CrBrF6 in P21, No. 4 by r2SCAN+rVV10 -> effective mass of electrons 12.00 m0
BiAgO2 in P63/mmc, No. 194 by r2SCAN -> effective mass of electrons 0.47 m0
PbBaBr4 in P4/mmm, No. 123 by r2SCAN+rVV10 -> effective mass of electrons 0.39 m0
C6H11O5N in P1, No. 1 by r2SCAN+rVV10 -> effective mass of electrons 5.80 m0
C7H10O6 in P21, No. 4 by r2SCAN+rVV10 -> effective mass of electrons 4.50 m0
LuH2Br in R-3m, No. 166 by r2SCAN+rVV10 -> effective mass of electrons 0.82 m0
Ba2CrCl6 in P21/c by r2SCAN+U+rVV10 -> effective mass of electrons 22.00 m0
BiPbRbO3 in P21/m, No. 11 by r2SCAN -> effective mass of electrons 0.63 m0
Cr3SbP4O16 in Pm, No. 6 by r2SCAN+U -> effective mass of electrons 5.20 m0
orthorhombic SiSe2 by r2SCAN+rVV10 -> effective mass of electrons 0.69 m0
half-Heusler SnAuY in F-43m, No. 216 by r2SCAN -> effective mass of electrons 0.39 m0
K2C6O4Br2·2H2O in P21/c, No. 14 by r2SCAN+rVV10 -> effective mass of electrons 27.00 m0
Rh3NiNa3S8 in R-3m, No. 166 by r2SCAN -> effective mass of electrons 0.72 m0
Rb2CdP2S6 in P21/c by r2SCAN+rVV10 -> effective mass of electrons 0.88 m0
Cu2TbNdO2Te2 in P4mm, No. 99 by r2SCAN -> effective mass of electrons 1.20 m0
Cr2MnNa2Se6 in C2/m, No. 12 by r2SCAN -> effective mass of electrons 1.10 m0
GdDySe2I2 in Pmm2 by r2SCAN+rVV10 -> effective mass of electrons 4.50 m0
Cd2Li2CsF7 in Imm2, No. 44 by r2SCAN -> effective mass of electrons 0.51 m0
RbKPtP2 in Cmcm by r2SCAN+rVV10 -> effective mass of electrons 1.10 m0
GaEuTeO6 in P-31c, No. 163 by r2SCAN -> effective mass of electrons 13.00 m0
TlAlGeS3 in P21/m by r2SCAN -> effective mass of electrons 0.55 m0
LiPbPuO5 in C2/c by r2SCAN -> effective mass of electrons 3.90 m0
HfMgCl6 in P-31c, No. 163 by r2SCAN+rVV10 -> effective mass of electrons 7.30 m0
Ga2Te2IBr in Cm, No. 8 by r2SCAN+rVV10 -> effective mass of electrons 0.38 m0
Mo3Ba6O14 in P3, No. 143 by r2SCAN+U -> effective mass of electrons 7.10 m0
RhFeI6 in P-31m, No. 162 by r2SCAN+U+rVV10 -> effective mass of electrons 3.20 m0
Ti3Na2Cl8 in C2/m, No. 12 by r2SCAN+U -> effective mass of electrons 4.20 m0
C8H2Br4S2 in C2/c, No. 15 by r2SCAN+rVV10 -> effective mass of electrons 1.60 m0
PbTcO4Br in C2/m by r2SCAN+rVV10 -> effective mass of electrons 3.00 m0
PdTl2F8 in C2/m, No. 12 by r2SCAN -> effective mass of electrons 0.51 m0
IrLiK2H6 in P-3m1, No. 164 by r2SCAN -> effective mass of electrons 0.85 m0
YBO3 in R-3c, No. 167 by r2SCAN -> effective mass of electrons 1.20 m0